DFT-HSE06 gives Si replacing Al near the interface of an amorphous Al2O3 layer on amorphous SiO2 (a-Al2O3 side, 1.7 Å from interface 2, site with 4 O nearest neighbors) (remark: one site in one model; a metastable level; includes a wider rearrangement of the stack; not converged with the cell's size; an unsure charge correction; this method missed its lab check) an E(0/-1) − E_V, with E_V of amorphous Al2O3 of 3.61 eV, a conduction band minimum of amorphous Al2O3 minus the (0/-1) charge transition level of 1.83 eV, an E(0/-1) − E_V, with E_V of amorphous SiO2 of 4.10 eV and a conduction band minimum of amorphous SiO2 minus the (0/-1) charge transition level of 3.38 eV.